## tetragonal Mo4N3 (space group I4/mmm, No. 139)
AM05 results
DOS within ~0.2 eV of E_F: 0.879 states/eV per atom

## orthorhombic SiSn (space group Iba2, No. 45)
rev-vdW-DF2 results
DOS within ~0.2 eV of E_F: 0.210 states/eV per atom

## HfAuLi2 (space group F-43m), on the lattice of HfAuZn2
r2SCAN results
DOS within ~0.2 eV of E_F: 1.231 states/eV per atom
average Fermi velocity: 1.491 10⁵ m/s

## tetragonal MgPd5Se (space group P4/mmm, No. 123)
vdW-DF-cx results
DOS within ~0.2 eV of E_F: 0.319 states/eV per atom

## tetragonal Y2ZnGa3Al4 (space group P-4m2, No. 115)
r2SCAN results
DOS within ~0.2 eV of E_F: 0.394 states/eV per atom

## tetragonal MoSbBi (space group I4/mmm, No. 139), under 1 GPa
HSE06+D3(BJ) results
DOS within ~0.2 eV of E_F: 0.424 states/eV per atom

## tetragonal BaPt2Zn2 (space group I4/mmm, No. 139)
r2SCAN+SOC results
DOS within ~0.2 eV of E_F: 0.367 states/eV per atom

## tetragonal LuPd2Ge2 (space group I4/mmm, No. 139)
WC results
DOS within ~0.2 eV of E_F: 0.497 states/eV per atom